Simulation summary

The (10-10) surface of D019 Fe3Ge (space group P63/mmc) (8.8 Å film) was studied in DFT-PBEsol, where its surface energy σ equals 1.71 J/m².

Within GAM, the (100) surface of ordered Mg0.4Zn0.6S (space group No. 119) (film 5.8 angstroms in thickness) (remark: doubtful: it includes the strain energy of another functional's geometry) is found to have a surface energy σ of 0.52 J/m².